DFT results

Formula	Space group	System	Functional	Remark	Result
SnH3Cl	Cmc2_1	at 4 GPa	PBEsol+D3(BJ)+SOC	-	V/N 13.4 Å3/atom
Na2MgSiS4	I-42m	-	HSE06	-	lowest zone-centre optic mode frequency (negative when imaginary) 68.96 cm-1
Sc2Au2CuAg	I4/mmm	-	PET-MAD-S 1.6 (machine-learned potential)	-	Hill shear modulus 41.52 GPa; polycrystalline Young's modulus (Hill) 110.2 GPa; highest Γ-point phonon frequency of the simulation cell 240.4 cm-1; ΔH_mix relative to ScAuAg (P4/mmm) and ScAuCu (P4/mmm) 13.16 meV atom⁻¹; ν (Hill average) 0.327; polycrystalline longitudinal sound velocity 3.969 km s⁻¹
Ti3TaZn2	P-3m1	-	r2SCAN	doubtful	electron-phonon resistivity at 300 K 117.4 micro-ohm cm
Cs2BeO2	I4/mmm	-	LDA	-	V/N 22.4 Å3/atom
CoCu5	P4/mmm	+0.75% uniaxial strain along [001]	PBEsol	without LO-TO splitting	top zone-centre optical mode 267 cm-1
ordered MgSe0.6Te0.4	Imm2	-	SOGGA11-X	-	theoretical band gap 4.49 eV
YScZnNi	F-43m	-	PBEsol	-	V/N 18.4 Å3/atom
MgPt2In	I4/mmm	+1.5% (001) biaxial strain	LDA	-	density of electronic states g(E) within roughly 0.2 eV on either side of the Fermi level 0.311 states/eV per atom; mean Fermi speed 8.296 10⁵ m/s; strain-induced change in total energy 4.769 meV atom⁻¹; mean in-plane stress (negative in compression) 2.979 GPa
In6P4AsSb	P3m1	-	PET-OMAD-S (machine-learned potential)	-	lowest zone-centre optic mode frequency (negative when imaginary) 26.77 cm-1; lattice thermal conductivity (κxx + κyy + κzz)/3 at room temperature 6.450 W/(m K); κ_lat ⊥ c at room temperature 7.548 W/(m K); c-axis κ_lat at room temperature 4.254 W/(m K); orientation-averaged phonon thermal conductivity at room temperature for isotopically pure material 6.467 W/(m K)
ordered Sn0.375Ge0.625	Amm2	-	PET-OMat-S (machine-learned potential)	without LO-TO splitting	top zone-centre optical mode 237 cm-1
HfZrS2Se2	Cm	+2% uniaxial deformation along [010]	HSE06+D3	-	first-shell S bond distance (max.) 2.565 Å; mean transverse strain ε_trans -0.340 %
Cu4Hg2SiGeS8	Pm	+0.5% uniaxial deformation along [100]	PBEsol	without LO-TO splitting	top zone-centre optical mode 493 cm-1
Sc4Ir2Pt	R-3m	-	r2SCAN	-	lattice parameter along the a axis 4.537 Å; lattice constant c 22.15 Å; crystal density 9.580 g/cm^3; average nearest-neighbor distance ⟨dNN⟩ 2.743 Å
GePb4C	Cm	-	HSE06	without LO-TO splitting	top zone-centre optical mode 629 cm-1
TaSi2 (tantalum disilicide)	Cmcm	-	r2SCAN	without LO-TO splitting	top zone-centre optical mode 449 cm-1
Sr2AuAl7	P-4m2	-	SCAN	-	V/N 21.4 Å3/atom
Be2SnSiP4	I-4	-	SG4	-	ΔEf -0.27 eV/atom
MoNiSi	Imma	-	HSE06	doubtful: it includes the strain energy of another functional's geometry	ΔEf -0.47 eV/atom
SrCd2Ga2	I4/mmm	-	PBEsol	-	crystal density 6.617 g/cm^3; average nearest-neighbor distance ⟨dNN⟩ 2.769 Å; lattice parameter along the a axis 4.481 Å; lattice constant c 11.29 Å; average distance from the Ga site to its 5 nearest neighbors 2.691 Å
LuScSe2	R3m	-	HSE06	-	theoretical band gap 0.00 eV
RbMgSb	P4/nmm	-	TASK	-	theoretical minimum direct band gap 2.742 eV
VSiW	I4mm	-	SevenNet-l3i5 (machine-learned potential)	-	lowest zone-centre optic mode frequency (negative when imaginary) 137.8 cm-1
SrLaAsS	R3m	-	HSE06	-	theoretical band gap 1.28 eV